{"compound": "cubic FeNi3(111) grown on rhombohedral SnSb2Te4(0001)", "method": "r²SCAN+rVV10", "remark": "this method failed a lab check: work of separation", "work of separation [J m⁻²]": 1.48}
{"compound": "Pnma GdScO3(100) on Fm-3m CaF2(110)", "method": "r²SCAN+rVV10 with HSE06 band edges", "remark": "4f levels left out", "valence band step from CaF2 to GdScO3 [eV]": 3.58, "conduction band step from CaF2 to GdScO3 [eV]": 0.37}
{"compound": "TiH2 on AlGaN2(000-1)", "method": "r2SCAN", "interfacial energy γ [J m⁻²]": -0.78}
{"compound": "amorphous Zn0.7Ti0.3O1.3 on a GaN substrate", "method": "r²SCAN with hybrid band edges", "remark": "a learned potential made the glass", "hole injection barrier [eV]": 0.767}